When ScFe2BP (space group I4mm, no. 107) is calculated with r2SCAN, the log moment slope with log volume is 1.19 and the hydrostatic bulk modulus is 156 GPa.

We ran r2SCAN on Ce2ReC2 (space group Pnma, no. 62) and found that its log moment slope with log volume is 4.15 and its hydrostatic bulk modulus is 110 GPa.

We ran r2SCAN on Mg2ZrNi9 (space group R-3m, no. 166) and found that its log moment slope with log volume is 1.89 and its hydrostatic bulk modulus is 164 GPa.

We ran r2SCAN on Ti6NbZn5 (space group Cmmm, no. 65) and found that its log moment slope with log volume is 3.68 and its hydrostatic bulk modulus is 121 GPa.